Task: estimate the DD-PBE0 on HSE06 geometries result for a cobalt substitutional on boron (Co_B) in cubic BN [F-43m, cubic] (charge +1, spin 1/2, about Cs symmetry, nucleus: N with 3 B at 1.56 to 1.57 Å and 1 Co at 1.75 Å, 1.75 Å from the atom with the most spin, mean of 2 alike).
Answer: ¹⁴N isotropic hyperfine coupling constant -2.92 MHz, axial part b of the ¹⁴N hyperfine interaction (A∥ = a_iso + 2b) -3.35 MHz, CQ(¹⁴N) 2.08 MHz and N↑ − N↓ in the atom's Voronoi cell -0.040 electrons

Q: What does HSE give for a scandium substitutional on gallium paired with a manganese substitutional on gallium (Sc_Ga–Mn_Ga) in GaN (charge 0, spin 2, about Cs symmetry, nucleus: N with 3 Ga at 1.95 Å and 1 Mn at 2.04 Å, 2.04 Å from the atom with the most spin)?
A: The ¹⁴N isotropic hyperfine coupling constant is 4.09 MHz, the axial part b of the ¹⁴N hyperfine interaction (A∥ = a_iso + 2b) is 0.73 MHz, the CQ(¹⁴N) is -1.33 MHz, the EFG asymmetry parameter η is 0.37, the N↑ − N↓ in the atom's Voronoi cell is 0.071 electrons and the PAW-sphere s spin population of the atom is 0.005 electrons.